IrO6Sr2V (I4/m, #87), +1% (110) biaxial strain by r2SCAN meta-GGA -> E_strain 2.290 meV atom⁻¹, average of the two in-plane principal stresses (tension taken as positive) 3.298 GPa
As2B3P (Imm2, #44), +1.6% (100) biaxial strain by DFT (PBEsol) -> E_strain 7.631 meV atom⁻¹, average of the two in-plane principal stresses (tension taken as positive) 5.835 GPa
I2Mg (R-3m, #166), -1.5% (0001) biaxial strain by PBE+D3(BJ) -> E_strain 3.096 meV atom⁻¹, average of the two in-plane principal stresses (tension taken as positive) -0.960 GPa
AlCu (P4/mmm), +2.25% biaxial strain in the (001) plane, other dimensions held by vdW-DF-cx (remark: doubtful) -> E_strain 10.48 meV atom⁻¹
AlGa3In2N6 (Cm, #8), +2.4% biaxial strain in (100), no Poisson relaxation by GFN1-xTB (tight binding) -> E_strain 9.907 meV atom⁻¹, average of the two in-plane principal stresses (tension taken as positive) 4.447 GPa
NbO5Ta (Cm, #8), sheared by +4.5% between the [100] and [010] axes by r2SCAN meta-GGA -> E_strain 2.096 meV atom⁻¹, shearing stress (τ) 1.063 GPa
Au2Cu2In3Sn (Pmm2, #25), +1% (010) biaxial strain by PET-OMat-S (machine-learned potential) -> E_strain 0.782 meV atom⁻¹, average of the two in-plane principal stresses (tension taken as positive) 0.607 GPa
CdS (P63mc, #186), +1% (10-10) biaxial strain by SevenNet-l3i5 (machine-learned potential) -> E_strain 1.152 meV atom⁻¹, average of the two in-plane principal stresses (tension taken as positive) 0.707 GPa
S8Sn3Ti (Pm, #6), -0.8% (001) biaxial strain by PBE+D3(BJ) -> E_strain 1.345 meV atom⁻¹, average of the two in-plane principal stresses (tension taken as positive) -1.220 GPa
Ta2WCN2 (Pm), +2.4% biaxial strain in the (010) plane, other dimensions held by PET-MAD-S 1.6 (machine-learned potential) -> E_strain 27.27 meV atom⁻¹, average of the two in-plane principal stresses (tension taken as positive) 15.63 GPa
ZnSiO3 (Cm), +1% uniaxial strain along [001] by DFT (PBEsol) -> E_strain 0.263 meV atom⁻¹, uniaxial stress σ (positive in tension) 0.865 GPa
S2Sb2SnTe2, 2D form, biaxial in-plane strain ε = +2% by PET-OMAD-S (machine-learned potential) -> E_strain 2.888 meV atom⁻¹, average in-plane stress (tensile positive) 1.121 N/m
C3Ge2Si5 (I-4m2, #119), +3% biaxial strain in (001), no Poisson relaxation by SevenNet-0 (machine-learned potential) (remark: doubtful: it relaxed to a cell whose proportions differ from the given one's by over 8%) -> E_strain 19.68 meV atom⁻¹, average of the two in-plane principal stresses (tension taken as positive) 7.092 GPa
ordered Sc0.6In0.4N (I4/mmm, #139), +3% biaxial strain in (001), no Poisson relaxation by MACE-MPA-0+D3(BJ) (machine-learned potential) -> E_strain 27.67 meV atom⁻¹, average of the two in-plane principal stresses (tension taken as positive) 11.58 GPa
InN, -0.5% [0001] uniaxial strain by DFT (PBEsol) -> E_strain 0.263 meV atom⁻¹, uniaxial stress σ (positive in tension) -0.858 GPa
ordered Sb2Se0.5Te2.5 (P1, #1), +1% biaxial strain in (010), no Poisson relaxation by r2SCAN+D3(BJ) -> E_strain 1.292 meV atom⁻¹, average of the two in-plane principal stresses (tension taken as positive) 0.662 GPa
willemite-II N4Si3, +0.8% [001] uniaxial strain by GFN1-xTB (tight binding) -> E_strain 0.406 meV atom⁻¹, uniaxial stress σ (positive in tension) 1.564 GPa
HfO5W (Pm, #6), +2% biaxial strain in (001), no Poisson relaxation by PET-OMAD-S (machine-learned potential) -> E_strain 12.56 meV atom⁻¹, average of the two in-plane principal stresses (tension taken as positive) 7.076 GPa
Ti3NiSi4 (Pm), -1.5% biaxial strain in the (100) plane by MACE-MPA-0 (machine-learned potential) -> E_strain 4.080 meV atom⁻¹, average of the two in-plane principal stresses (tension taken as positive) -3.074 GPa
Al3GaIn2P6 (Cm, #8), +2% uniaxial deformation along [010], cell otherwise fixed by PET-OMat-S (machine-learned potential) -> E_strain 3.569 meV atom⁻¹, uniaxial stress σ (positive in tension) 2.509 GPa
Sc2InAl3Mg3O12 (Cm), +1% biaxial strain in the (001) plane by PET-OMat-S (machine-learned potential) -> E_strain 1.870 meV atom⁻¹, average of the two in-plane principal stresses (tension taken as positive) 2.636 GPa
AlBN2 (P3m1, #156), +3% (0001) biaxial strain by PET-OMat-S (machine-learned potential) -> E_strain 25.16 meV atom⁻¹, average of the two in-plane principal stresses (tension taken as positive) 15.23 GPa
SbSI (Pnma), +2% biaxial strain in the (001) plane by PBE+D3(BJ) -> E_strain 3.227 meV atom⁻¹, average of the two in-plane principal stresses (tension taken as positive) 0.884 GPa
Zr3Ti3In2C2 (P-4m2), +1.5% biaxial strain in the (001) plane by MACE-MPA-0 (machine-learned potential) -> E_strain 5.931 meV atom⁻¹, average of the two in-plane principal stresses (tension taken as positive) 3.575 GPa